{"compound": "Zr6Nb2C6NH", "space_group": "Fm-3m", "method": "a learned potential, on a structure that the potential relaxed and DFT didn't", "volume of the MLFF-optimized structure without DFT optimization [Å³ per atom]": 12.10, "MLIP formation energy (MLIP-relaxed structure, no DFT relaxation) [eV per atom]": -0.990, "MLIP energy above competing phases (MLIP-relaxed structure, no DFT relaxation) [meV per atom]": 88}
{"compound": "Pt2O4S", "space_group": "R-3m", "method": "a learned potential, on a structure that the potential relaxed and DFT didn't", "volume of the MLFF-optimized structure without DFT optimization [Å³ per atom]": 11.64, "MLIP formation energy (MLIP-relaxed structure, no DFT relaxation) [eV per atom]": -0.761, "MLIP energy above competing phases (MLIP-relaxed structure, no DFT relaxation) [meV per atom]": 136}
{"compound": "BaInSi5", "space_group": "Pnma", "method": "a learned potential, on a structure that the potential relaxed and DFT didn't", "volume of the MLFF-optimized structure without DFT optimization [Å³ per atom]": 21.77, "MLIP formation energy (MLIP-relaxed structure, no DFT relaxation) [eV per atom]": -0.130, "MLIP energy above competing phases (MLIP-relaxed structure, no DFT relaxation) [meV per atom]": 85}
{"compound": "Ni9In7Ga2", "space_group": "P6/mmm", "method": "a learned potential, on a structure that the potential relaxed and DFT didn't", "volume of the MLFF-optimized structure without DFT optimization [Å³ per atom]": 16.36, "MLIP formation energy (MLIP-relaxed structure, no DFT relaxation) [eV per atom]": -0.262, "MLIP energy above competing phases (MLIP-relaxed structure, no DFT relaxation) [meV per atom]": 42}
{"compound": "Cs3AlH2CO2", "space_group": "Pbca", "method": "a learned potential, on a structure that the potential relaxed and DFT didn't", "volume of the MLFF-optimized structure without DFT optimization [Å³ per atom]": 20.43, "MLIP formation energy (MLIP-relaxed structure, no DFT relaxation) [eV per atom]": -1.136, "MLIP energy above competing phases (MLIP-relaxed structure, no DFT relaxation) [meV per atom]": 271}
{"compound": "PbZr2O2", "space_group": "I4/mmm", "method": "a learned potential, on a structure that the potential relaxed and DFT didn't", "volume of the MLFF-optimized structure without DFT optimization [Å³ per atom]": 15.84, "MLIP formation energy (MLIP-relaxed structure, no DFT relaxation) [eV per atom]": -2.308, "MLIP energy above competing phases (MLIP-relaxed structure, no DFT relaxation) [meV per atom]": 120}
{"compound": "Li2Pd2H3", "space_group": "Cmmm", "method": "a learned potential, on a structure that the potential relaxed and DFT didn't", "volume of the MLFF-optimized structure without DFT optimization [Å³ per atom]": 8.46, "MLIP formation energy (MLIP-relaxed structure, no DFT relaxation) [eV per atom]": -0.350, "MLIP energy above competing phases (MLIP-relaxed structure, no DFT relaxation) [meV per atom]": 20}
{"compound": "Y2MoC2", "space_group": "P-3m1", "method": "a learned potential, on a structure that the potential relaxed and DFT didn't", "volume of the MLFF-optimized structure without DFT optimization [Å³ per atom]": 16.08, "MLIP formation energy (MLIP-relaxed structure, no DFT relaxation) [eV per atom]": -0.267, "MLIP energy above competing phases (MLIP-relaxed structure, no DFT relaxation) [meV per atom]": 162}